compound	symmetry	system	method	remark	surface energy [J/m²]
tetragonal MoPt2Ag(110) surface	No. 123	5.9 Å thick film	EAM (force field)	-	1.95
tetragonal Rb2CdF4(001) surface	No. 139	13.8 Å thick film	PBEsol+D3	-	0.35
tetragonal USbSe(100) surface	No. 129	8.2 Å thick film	r2SCAN meta-GGA	-	0.80
tetragonal Cd3Zn2Te5(100) surface	No. 119	8.9 Å thick film	PET-MAD-S 1.6 (machine-learned potential)	-	0.30
O3-NaCoO2	R-3m	(11-20) surface, 5.8 Å film	PET-OMat-S+D3(BJ) (machine-learned potential)	-	1.54
monoclinic Ag2Zn3Ga2(100) surface	No. 12	4.3 Å thick film	PET-OMat-S (machine-learned potential)	-	0.67
cubic Cs2KIrH6(110) surface	No. 225	12.4 Å thick film	SCAN	doubtful: it includes the strain energy of another functional's geometry	0.36
hexagonal ScAgSn(11-20) surface	No. 187	7.0 Å thick film	r2SCAN meta-GGA	-	1.11
monoclinic Sc2Se3(100) surface	No. 11	13.0 Å thick film	DFT (PBEsol)	-	0.70
rhombohedral Sc4AgIn2Ga(10-10) surface	No. 166	4.2 Å thick film	optPBE-vdW	doubtful: it includes the strain energy of another functional's geometry	1.22
monoclinic La6CO5(010) surface	No. 12	5.5 Å thick film	r2SCAN+D3(BJ)-ATM	-	1.39
tetragonal Pt8Te(001) surface	No. 139	4.0 Å thick film	DFT (PBEsol)	-	1.82
tetragonal BaNbRhAs2(100) surface	No. 119	8.2 Å thick film	MACE-MPA-0 (machine-learned potential)	-	0.98
monoclinic Ag9Cu(110) surface	No. 12	11.2 Å thick film	HISS	doubtful: it includes the strain energy of another functional's geometry	0.99
orthorhombic NiCuAl(010) surface	No. 63	17.6 Å thick film	r2SCAN meta-GGA	-	2.11
monoclinic PtTe5(100) surface	No. 10	10.2 Å thick film	HSE06 hybrid DFT	doubtful: it includes the strain energy of another functional's geometry	0.25
trigonal CoCuSn2(10-10) surface	No. 164	3.4 Å thick film	PET-OMat-S (machine-learned potential)	-	0.96
monoclinic Cu2HgSiSeTe3(010) surface	No. 8	4.3 Å thick film	DFT-LDA	doubtful: it includes the strain energy of another functional's geometry	0.47
Pt4Pd3	Immm	(010) surface, 3.9 Å film	DFT (PBEsol)	-	2.10
SrMgPd2	R-3m	(11-20) surface, 9.0 Å film	BLYP	doubtful: it includes the strain energy of another functional's geometry	0.60
CoTeO3	Pnma	(100) surface, 12.0 Å film	CHGNet 0.3.0 (machine-learned potential)	not the ground state	0.23
trigonal Sc3RhCu2(10-10) surface	No. 164	3.9 Å thick film	r2SCAN meta-GGA	-	1.59
tetragonal BaIr2As2(100) surface	No. 139	8.1 Å thick film	DFT (PBEsol)	-	0.95
rhombohedral IrNiSi4(11-20) surface	No. 166	5.9 Å thick film	rev-vdW-DF2	doubtful: it includes the strain energy of another functional's geometry	1.54